Relaxed structures from a DFT study of these cases:
- a Si dangling bond (backed by two Si and one Ge) with added F near the interface of nitrided SiO2 on Si0.75Ge0.25(110) strained to Si
- a Si dangling bond (backed by two Si and one Ge) near the interface of nitrided SiO2 on Si0.75Ge0.25(110) strained to Si

They can include metastable forms and reference structures, such as a clean host or a free molecule. Learned potentials proposed many of the starting structures, and made any amorphous part.

A periodic cell (FGe24H3N8O68Si131), relaxed in r2SCAN:
235
Lattice="10.8886 0 0 0 11.5491 0 -0.7137 -0.4219 31.6983" pbc="T T T"
Si 1.353 7.773 0.51
Si 2.528 5.64 0.674
Si 7.77 1.765 0.862
Si 7.973 5.488 0.926
Si 6.719 7.475 0.918
Si 2.809 9.546 0.882
Si 6.55 11.339 0.919
Si 7.97 9.455 1.016
Si 1.236 11.349 0.99
Si 2.345 1.881 1.081
Si 6.515 3.682 1.144
Si 1.076 3.854 1.098
Ge 10.798 7.604 2.608
Si 9.315 1.779 2.718
Si 3.784 5.718 2.737
Si 9.317 5.697 2.836
Si 3.792 1.739 2.935
Si 10.596 3.754 2.945
Ge 5.317 7.529 2.862
Si 3.963 9.493 2.89
Si 9.346 9.506 2.899
Si 5.232 11.422 2.874
Si 10.714 11.415 2.888
Ge 5.104 3.739 2.999
Si 7.951 1.804 4.683
Si 2.501 5.672 4.719
Si 1.135 7.566 4.72
Si 6.625 3.748 4.835
Si 1.146 3.755 4.799
Si 7.985 5.677 4.791
Ge 2.523 9.491 4.798
Ge 7.973 9.499 4.848
Si 6.59 11.455 4.788
Ge 2.47 1.781 4.886
Si 6.607 7.551 4.86
Si 1.097 11.404 4.851
Ge 9.286 1.784 6.689
Si 3.887 5.654 6.66
Si 9.327 5.691 6.719
Si 10.687 7.595 6.692
Ge 3.912 1.81 6.834
Si 5.285 3.76 6.76
Ge 10.704 3.756 6.766
Si 5.236 7.579 6.761
Si 3.9 9.505 6.765
Si 9.32 9.491 6.811
Si 5.282 11.407 6.76
Si 10.664 11.393 6.768
Ge 2.527 5.66 8.643
Si 1.145 7.606 8.644
Si 7.948 1.796 8.684
Si 1.161 3.71 8.731
Si 6.602 3.715 8.69
Ge 7.961 5.669 8.676
Si 6.572 7.606 8.707
Si 2.543 9.486 8.69
Si 7.966 9.499 8.735
Ge 1.154 11.427 8.717
Si 6.615 11.417 8.704
Si 2.525 1.822 8.774
Si 9.309 1.793 10.619
Si -0.184 3.685 10.648
Ge 5.236 3.735 10.645
Si 3.886 5.691 10.603
Si -0.166 7.63 10.62
Si 5.239 7.593 10.643
Si 3.849 9.472 10.648
Si -0.217 -0.121 10.675
Ge 5.23 -0.132 10.677
Si 3.841 1.805 10.708
Ge 9.371 5.665 10.661
Si 9.325 9.51 10.661
Si 7.948 1.792 12.544
Ge 2.492 5.671 12.535
Si 1.173 -0.128 12.581
Si 1.149 3.69 12.58
Si 6.601 3.692 12.593
Ge 7.942 5.664 12.64
Si 1.127 7.631 12.591
Si 6.555 7.599 12.588
Si 2.533 9.513 12.597
Ge 7.97 9.509 12.645
Si 6.588 -0.097 12.661
Si 2.529 1.782 12.66
Ge 9.288 1.8 14.512
Si -0.234 3.745 14.468
Si 5.237 3.667 14.49
Ge 3.932 5.654 14.499
Si -0.214 7.595 14.54
Si 5.262 7.642 14.535
Si 3.902 9.555 14.527
Ge -0.17 -0.152 14.553
Si 5.294 -0.119 14.649
Si 3.868 1.763 14.624
Si 9.341 5.669 14.574
Si 9.319 9.491 14.63
Si 1.108 3.726 16.355
Si 6.54 3.693 16.407
Si 2.501 5.596 16.381
Ge 1.276 7.619 16.415
Si 6.667 7.663 16.425
Si 2.426 1.815 16.518
Ge 7.934 1.787 16.541
Ge 7.913 5.643 16.509
Si 2.588 9.593 16.465
Si 1.109 -0.134 16.566
Si 8.078 9.516 16.641
Si 6.59 -0.199 16.677
Si 3.924 5.645 18.191
Si 5.226 7.567 18.222
Si 5.217 3.722 18.311
Si -0.154 3.779 18.303
Si 9.435 5.705 18.325
Si -0.01 7.511 18.38
Si -0.244 -0.07 18.542
Si 3.749 1.79 18.452
Si 9.349 1.874 18.455
Si 3.806 9.385 18.469
Si 5.08 -0.102 18.561
Si 9.48 9.387 18.612
O 0.969 3.982 19.512
O 6.34 4.013 19.522
H 8.49 1.937 19.671
O 3.199 5.854 19.656
O 5.977 7.453 19.682
O 2.745 8.911 19.657
O 0.736 0.219 19.832
O 9.057 5.939 19.939
N 0.652 7.098 19.988
O 8.625 9.044 19.988
O 5.638 0.414 20.082
N 3.166 1.425 20.116
Si 1.855 8.077 20.754
Si 1.67 1.05 20.851
Si 4.626 1.297 21.05
Si 10.286 6.345 20.964
Si 1.058 3.917 21.139
Si 6.01 4.048 21.119
O 4.968 2.851 21.338
Si 3.45 5.69 21.251
Si 5.925 7.143 21.264
O 0.894 2.343 21.486
N 5.196 5.555 21.539
Si 8.549 8.468 21.511
O 1.113 9.249 21.606
O 2.522 4.423 21.664
N -0.215 4.883 21.81
O 7.429 7.329 21.754
O 7.349 3.579 21.92
N 2.824 7.169 21.914
O 9.843 7.578 21.932
O 2.018 0.124 22.115
O 5.141 8.311 22.08
O 8.305 9.771 22.411
O 4.679 0.656 22.525
O 8.249 0.916 22.546
Si 1.719 10.23 22.733
Si 7.816 2.438 23.005
Si 3.814 8.135 22.992
O 3.089 9.552 23.27
Si 10.023 4.508 23.378
Si 8.051 11.039 23.355
O 9.19 3.105 23.579
Si 5.519 0.771 23.906
O 6.485 2.121 23.943
O 9.001 5.664 23.86
O 0.671 10.428 23.911
O 6.543 11.058 23.959
O 0.495 4.476 24.271
O 4.246 7.57 24.451
O 9.063 10.877 24.596
O 6.765 6.854 24.724
O 4.419 0.691 25.102
Si -0.328 10.633 25.133
Si 8.176 6.172 25.163
Si 5.347 6.984 25.492
Si 0.942 5.197 25.64
O 0.807 6.833 25.597
O 4.84 5.524 25.909
O 9.062 7.317 25.879
O 0.064 0.417 25.968
O 2.408 4.649 26.055
H 7.895 5.051 26.067
O -0.191 9.318 26.076
Si -0.35 7.731 26.358
Si 4.145 -0.065 26.509
O 4.966 10.114 26.495
O -0.225 4.772 26.684
Si 3.846 4.691 26.837
O 5.561 7.742 26.921
O 2.615 11.081 26.918
O 4.653 3.293 27.049
Si -0.425 0.813 27.458
O 8.975 0.173 27.603
Si 5.624 9.188 27.634
O 4.749 0.812 27.716
O -0.428 2.394 27.702
O 7.148 9.691 27.847
O -0.244 7.449 27.95
Si -0.165 3.943 28.054
Si 4.852 2.296 28.313
O 3.6 5.33 28.311
Si 1.906 10.748 28.354
O 0.618 0.153 28.516
O 1.507 9.201 28.608
Si 8.211 10.666 28.562
O 1.291 4.178 28.69
O 9.632 4.545 29.084
O 4.809 9.241 29.061
O 6.207 2.29 29.2
Si 0.72 7.885 29.167
O 9.354 9.731 29.22
O 3.638 2.692 29.286
Si 2.345 5.227 29.34
O 1.791 6.726 29.466
O 2.973 11.073 29.544
O 7.447 -0.013 29.69
O 8.616 2.382 29.974
Si 7.272 1.524 30.183
Si 4.004 10.02 30.252
Si 9.155 3.826 30.449
H 2.692 0.971 30.728
N -0.089 8.034 30.697
Si 9.687 9.348 30.75
Si 3.429 3.091 30.838
N 2.652 4.64 30.924
O 8.107 4.784 31.221
O 4.987 10.894 31.19
F 5.066 7.064 31.299
O 3.109 9.099 31.251
N 2.613 1.726 31.403
O -0.486 3.482 31.391
O 8.298 8.938 31.444
O 4.877 3.326 31.496
O -0.562 10.669 31.455

A periodic cell (FGe24H3N8O68Si131), relaxed in HSE06:
235
Lattice="10.8886 0 0 0 11.5491 0 -0.7137 -0.4219 31.6983" pbc="T T T"
Si 1.354 7.778 0.521
Si 2.519 5.644 0.683
Si 7.755 1.763 0.871
Si 7.975 5.486 0.936
Si 6.73 7.476 0.934
Si 2.808 9.55 0.896
Si 6.546 11.331 0.935
Si 7.977 9.456 1.041
Si 1.241 11.354 1.012
Si 2.347 1.888 1.086
Si 1.071 3.856 1.107
Si 6.51 3.684 1.158
Ge 10.801 7.604 2.619
Si 9.307 1.78 2.721
Si 3.777 5.721 2.744
Si 9.318 5.698 2.845
Si 3.792 1.742 2.939
Ge 5.315 7.529 2.872
Si 3.963 9.495 2.901
Si 9.353 9.508 2.918
Si 5.228 11.424 2.884
Si 10.712 11.421 2.901
Ge 5.101 3.745 3.016
Si 10.591 3.753 2.955
Si 7.948 1.806 4.685
Si 2.499 5.674 4.724
Si 1.134 7.565 4.73
Si 1.144 3.757 4.803
Si 6.628 3.751 4.845
Si 7.986 5.68 4.797
Ge 2.52 9.493 4.806
Si 6.588 11.458 4.795
Ge 2.469 1.782 4.89
Si 6.606 7.55 4.868
Ge 7.97 9.502 4.858
Si 1.093 11.407 4.86
Ge 9.283 1.785 6.69
Si 3.888 5.655 6.661
Si 9.327 5.695 6.721
Si 10.685 7.598 6.697
Ge 3.913 1.813 6.838
Si 5.287 3.764 6.765
Ge 10.702 3.757 6.77
Si 5.233 7.58 6.765
Si 3.901 9.507 6.769
Si 9.318 9.492 6.818
Si 5.282 11.408 6.764
Si 10.66 11.393 6.773
Ge 2.525 5.663 8.64
Si 1.143 7.61 8.643
Si 7.945 1.797 8.683
Si 1.16 3.711 8.733
Si 6.601 3.716 8.692
Ge 7.959 5.673 8.677
Si 6.569 7.61 8.708
Si 2.543 9.486 8.69
Si 7.964 9.502 8.737
Ge 1.154 11.428 8.718
Si 6.615 11.419 8.705
Si 2.524 1.825 8.775
Si 9.307 1.794 10.614
Si -0.185 3.684 10.648
Ge 5.232 3.737 10.644
Si 3.884 5.696 10.599
Si -0.166 7.636 10.617
Si 5.237 7.596 10.641
Si 3.846 9.471 10.646
Si -0.22 -0.119 10.674
Ge 5.226 -0.13 10.675
Si 3.837 1.808 10.707
Ge 9.373 5.668 10.659
Si 9.324 9.512 10.659
Si 7.946 1.795 12.534
Ge 2.487 5.676 12.529
Si 1.172 -0.126 12.575
Si 1.148 3.69 12.576
Si 6.6 3.693 12.589
Ge 7.94 5.667 12.636
Si 1.122 7.637 12.586
Si 6.552 7.602 12.583
Si 2.53 9.515 12.591
Ge 7.966 9.512 12.64
Si 6.585 -0.093 12.657
Si 2.526 1.784 12.657
Ge -0.171 -0.151 14.545
Ge 9.286 1.803 14.501
Si -0.234 3.748 14.462
Si 5.235 3.667 14.482
Ge 3.932 5.657 14.489
Si -0.218 7.599 14.532
Si 5.26 7.648 14.526
Si 3.901 9.559 14.516
Si 5.291 -0.116 14.641
Si 3.867 1.764 14.616
Si 9.341 5.671 14.569
Si 9.314 9.493 14.623
Si 1.109 3.728 16.347
Si 6.535 3.695 16.399
Si 2.498 5.597 16.368
Ge 1.276 7.623 16.402
Si 6.665 7.669 16.412
Si 2.586 9.599 16.45
Si 2.426 1.818 16.506
Ge 7.927 1.788 16.525
Ge 7.909 5.647 16.5
Si 1.111 -0.129 16.555
Si 8.074 9.521 16.63
Si 6.582 -0.199 16.667
Si 3.921 5.645 18.176
Si 5.217 7.569 18.202
Si 5.207 3.719 18.299
Si -0.159 3.783 18.289
Si 9.441 5.713 18.31
Si 3.743 1.787 18.442
Si 9.346 1.877 18.432
Si -0.01 7.519 18.371
Si 3.8 9.387 18.45
Si -0.245 -0.061 18.526
Si 5.07 -0.102 18.55
Si 9.48 9.395 18.593
O 0.944 3.986 19.51
O 6.328 4.008 19.507
O 3.195 5.858 19.637
O 2.74 8.913 19.635
H 8.493 1.936 19.65
O 5.959 7.458 19.662
O 0.72 0.242 19.822
O 9.068 5.938 19.922
N 0.651 7.107 19.976
O 8.624 9.058 19.965
O 5.622 0.409 20.07
N 3.158 1.42 20.1
Si 1.858 8.082 20.738
Si 1.662 1.059 20.84
Si 4.616 1.296 21.036
Si 10.286 6.355 20.95
Si 1.051 3.929 21.133
Si 5.997 4.045 21.101
Si 3.447 5.697 21.231
Si 5.919 7.144 21.24
O 4.951 2.852 21.312
O 0.902 2.355 21.481
N 5.191 5.557 21.514
Si 8.541 8.479 21.484
O 2.513 4.44 21.648
O 1.12 9.251 21.594
O 7.423 7.339 21.719
N -0.217 4.899 21.81
O 7.328 3.572 21.906
N 2.83 7.177 21.893
O 9.832 7.591 21.907
O 2.006 0.127 22.1
O 5.143 8.308 22.063
O 8.291 9.782 22.379
O 4.68 0.67 22.516
O 8.246 0.926 22.532
Si 1.723 10.232 22.719
Si 7.807 2.443 22.993
Si 3.818 8.14 22.973
O 3.096 9.556 23.243
Si 8.052 11.045 23.331
Si 10.013 4.52 23.372
O 9.177 3.12 23.558
Si 5.521 0.774 23.895
O 6.485 2.122 23.936
O 8.991 5.671 23.861
O 0.687 10.422 23.907
O 6.548 11.066 23.94
O 0.477 4.479 24.275
O 4.25 7.587 24.434
O 9.073 10.872 24.559
O 6.757 6.848 24.74
O 4.428 0.686 25.095
Si -0.328 10.62 25.114
Si 8.165 6.16 25.169
Si 5.334 7 25.491
O 0.792 6.814 25.622
Si 0.926 5.181 25.65
O 4.801 5.553 25.91
O 9.051 7.293 25.899
O 0.057 0.396 25.963
O -0.207 9.299 26.046
O 2.393 4.635 26.06
H 7.885 5.027 26.058
Si -0.364 7.721 26.365
Si 4.155 -0.052 26.512
O 5.011 10.153 26.524
O -0.232 4.742 26.695
Si 3.827 4.709 26.845
O 5.543 7.763 26.914
O 2.635 11.057 26.919
O 4.663 3.335 27.069
Si -0.42 0.79 27.454
O 8.984 0.147 27.607
O 4.717 0.857 27.709
O -0.43 2.369 27.712
Si 5.631 9.193 27.652
O 7.159 9.667 27.886
O -0.26 7.471 27.96
Si -0.171 3.917 28.064
Si 4.848 2.326 28.322
O 3.566 5.349 28.312
Si 1.921 10.733 28.352
O 0.634 0.136 28.5
O 1.515 9.191 28.616
Si 8.215 10.661 28.58
O 1.279 4.162 28.704
O 9.626 4.524 29.09
O 4.806 9.237 29.071
O 6.199 2.292 29.209
Si 0.708 7.89 29.178
O 3.64 2.723 29.299
Si 2.322 5.221 29.349
O 9.355 9.742 29.254
O 1.751 6.711 29.481
O 2.978 11.064 29.548
O 7.445 0 29.686
O 8.601 2.388 30.003
Si 7.26 1.527 30.192
Si 4.003 10.012 30.263
Si 9.148 3.828 30.463
H 2.685 0.982 30.727
N -0.088 8.042 30.715
Si 9.69 9.354 30.778
Si 3.422 3.103 30.852
N 2.64 4.647 30.935
O 8.107 4.794 31.232
O 4.991 10.872 31.206
F 5.095 7.075 31.309
O 3.102 9.105 31.265
N 2.607 1.734 31.404
O -0.498 3.488 31.409
O 4.864 3.334 31.521
O 8.306 8.943 31.475
O -0.557 10.67 31.483
